- B2Ti [P6/mmm], vacancy-mediated manganese diffusion, on the Ti sublattice, in a pair with one Ti vacancy: PBEsol on r2SCAN geometries local magnetic moment on Mn in the most stable configuration 1.35 μ_B
- amorphous Si3N4 with 4.3 NH2 and 4.3 NH per nm², band of the rock of CH3 bonded to Si (mixed with the wag of NH2 bonded to Si; the 4th highest in wavenumber of 4 such; one mode per cell) at the reacting site after the step N-H* + SiMe3(NMe2) → N-SiMe3* + HNMe2, 1.2 nm² cell: rev-vdW-DF2 (remark: such values missed their lab check in r2SCAN+rVV10; one small patch, and a learned potential made the glass; the product may have lower forms) harmonic wavenumber 654 cm-1
- bare Ru(0001) slab, C atom (bonded to 3 H and N; one of 8 alike) of intact adsorbed Zr(NMe2)4, θ = 0.99 nm⁻²: r2SCAN ΔSCF on r2SCAN+rVV10 geometries (remark: not checked against measurements) core-level C 1s binding-energy shift (relative to C bonded to 3 H and N in gaseous Zr(NMe2)4, a mean over 8 such atoms, after adding the adsorbate-free surface's work function) -0.36 eV, initial-state part of the C 1s shift (relative to C bonded to 3 H and N in gaseous Zr(NMe2)4, a mean over 8 such atoms, after adding the adsorbate-free surface's work function) 2.05 eV, final-state (screening) part of the C 1s shift (relative to C bonded to 3 H and N in gaseous Zr(NMe2)4, a mean over 8 such atoms, after adding the adsorbate-free surface's work function) -2.41 eV
- bare CoSi2(111), ending in a Si-Co-Si trilayer, ordered monolayer of the carboxylic acid C11H5F17O2 (R-COOH → RCOO* + ½ H2, R = 1H,1H,2H,2H-perfluorodecyl), 2.73 molecules per nm², 1 per cell: rev-vdW-DF2 (remark: this kind of calculation missed its lab check; such changes were mostly too negative) work function shift relative to the uncoated surface -1.28 eV
- B4 OZn, substitutional sulfur impurity at the oxygen site adjacent to a substitutional silver impurity at the zinc site, charge 0, spin 1/2, about C3v symmetry, nucleus: Zn with 4 O at 1.97 to 2.02 Å, 4.69 Å from the atom with the most spin: r2SCAN on HSE06 geometries quadrupole coupling constant of ⁶⁷Zn 6.73 MHz, net unpaired spin inside the atomic Voronoi polyhedron 0.005 electrons
- m-O2Zr, oxygen self-interstitial adjacent to a substitutional niobium impurity at the zirconium site, charge -2, spin 1/2, about C1 symmetry, nucleus: O with 1 Nb at 2.04 Å, 3 Zr at 2.14 to 2.85 Å and 1 O at 2.32 Å, 2.04 Å from the atom with the most spin: r2SCAN on HSE06 geometries (remark: in a test radical the isotropic part was over 25% off the all-electron value) ¹⁷O A_iso -1.74 MHz, A_dip(¹⁷O) (A∥ = A_iso + 2A_dip) -4.03 MHz
- Al3Ru2 [I4/mmm], site-exchange disorder, chemical long-range order 0.50 (1 ordered, 0 random), spin-polarized from a ferromagnetic start: PBEsol (remark: a cell changed shape, which a film might not allow; relaxed without spin) average magnitude of the atomic magnetic moments 0.00 μ_B, maximum magnitude of the on-site magnetic moment 0.00 μ_B
- monoclinic HfO2 [P21/c], In on Hf's site next to Nb on Hf's site, charge +1, spin 1/2, about C1 symmetry, nucleus: Hf with 7 O at 2.04 to 2.20 Å, 2.14 Å from the atom with the most spin: PBEsol on HSE06 geometries (remark: the isotropic part lacks core polarization) ¹⁷⁷Hf Fermi contact hyperfine interaction -13.0 MHz, ¹⁷⁷Hf anisotropic hyperfine parameter b (A∥ = a + 2b) -0.39 MHz
- zincblende GaP [F-43m], substitutional zinc impurity at the gallium site adjacent to a substitutional zinc impurity at the gallium site, charge -1, spin 1/2, about C2v symmetry, nucleus: Ga with 4 P at 2.36 to 2.38 Å, 5.91 Å from the atom with the most spin, mean of 2 alike: HSE06 (remark: probably depends on the cell's size; rough, as it's sensitive to the k-mesh; the isotropic part lacks core polarization) ⁶⁹Ga principal hyperfine coupling constant (smallest in magnitude) -6.22 MHz, intermediate-magnitude principal value of the ⁶⁹Ga hyperfine tensor -19.9 MHz, ⁶⁹Ga A-tensor eigenvalue of largest magnitude -20.6 MHz
- amorphous mixed oxide of indium, gallium and zinc in the atomic proportions 3:2:1, In atom (neighbours O at 2.10, 2.13, 2.17, 2.21, 2.24 and 2.53 Å; nearest metal Ga at 3.02 Å; 5.0 Å from the defect) at an O vacancy with one H 3.4 Å away (charge 0; as H on metal; the missing O was bonded to 2 In and 2 Ga; the metals nearest to the vacant site are Ga at 1.9 Å, In at 2.0 Å, Zn at 2.2 Å, Ga at 2.9 Å and Zn at 3.7 Å): HSE06 on r2SCAN geometries (remark: a learned potential made the glass; this form is never the stable one in HSE06) atomic s spin population ρs in the PAW sphere 0.003 electrons, p-orbital spin population in the atom's PAW sphere 0.001 electrons, d-orbital spin population in the atom's PAW sphere 0.000 electrons
- SiClF(CH3)2 + HF → SiClF2CH3 + CH4 (gas-phase protonolysis): transition-state theory with Eckart tunneling on PW6B95-D3(BJ)//ωB97X-D3(BJ) (remark: the same calculation in ωB97M-V missed its lab check on rates) log₁₀ of the rate coefficient in cm³ molecule⁻¹ s⁻¹ at 100 °C in the high-pressure limit -33.0, log₁₀ of the rate coefficient in cm³ molecule⁻¹ s⁻¹ at 200 °C in the high-pressure limit -28.9, log₁₀ of the rate coefficient in cm³ molecule⁻¹ s⁻¹ at 300 °C in the high-pressure limit -26.2, log₁₀ of the rate coefficient in cm³ molecule⁻¹ s⁻¹ at 400 °C in the high-pressure limit -24.3
- non-crystalline Ga2O3, 72 Ga atoms, pristine, quenched model 6: r2SCAN (remark: not checked against measurements; a learned potential made the glass) width (standard deviation) of the distribution of initial-state 1s shifts over gallium atoms 0.24 eV, lowest initial-state Ga 1s core-level shift (CLS) with respect to the mean binding energy -0.64 eV, maximum ΔEB(Ga 1s) (initial-state, relative to the atoms' mean) 0.53 eV
- (110) surface of ZnF2, ligand transfer F* + AlCl(CH3)2 → Cl* + AlF(CH3)2, which hands Cl to a top Zn atom (originally bonded to 5 F; already with 1 Cl in place of as many F), 1.65 nm² surface cell: r2SCAN+rVV10 (remark: other bonds change too) ZPE correction to the activation energy (from the start of the reaction path) 0.00 eV, ZPE(TS) − ZPE(separated reactants) 0.00 eV
- hydroxylated α-Al2O3 (0001) facet with bridge-bonded OH at a surface concentration of 15.3/nm², adsorbed product of the step O-H* + O-InMe2* → (O)2InMe* + CH4 (earlier: InMe3 binds at O-H and loses Me as CH4), θ = 0.73 nm⁻²: r2SCAN on r2SCAN+rVV10 geometries (remark: the product may have lower forms) vacuum-level shift upon adsorption (vs. the adsorbate-free surface) 0.17 eV
- amorphous ternary oxide containing gallium and zinc in a mole ratio of 1 to 1, Zn atom (bonded to 5 O; to 4 O without the defect; 2.72 Å from the defect) at interstitial H (charge -1; as a hydroxyl; nearest metals Zn at 2.4 Å, Ga at 2.5 Å, Ga at 2.6 Å, Zn at 2.7 Å and Ga at 3.0 Å): r2SCAN (remark: such values missed their lab check; a learned potential made the glass; metals trap two of the electrons; includes a lasting rearrangement of the glass; the sign means little, as η is near 1) zinc-67 quadrupolar coupling C_Q -7.4 MHz, η (EFG) 0.95
- amorphous In-Zn oxide (In:Zn = 1:5), O atom (bonded to 1 In and 4 Zn; 3.49 Å from the defect) at interstitial H (charge +1; as a hydroxyl; nearest metals Zn at 2.2 Å, Zn at 2.3 Å, Zn at 2.5 Å, Zn at 2.8 Å and Zn at 2.9 Å): HSE06 on r2SCAN geometries (remark: such values missed their lab check; a learned potential made the glass; the sign means little, as η is near 1) ¹⁷O quadrupole coupling constant (C_Q) -3.03 MHz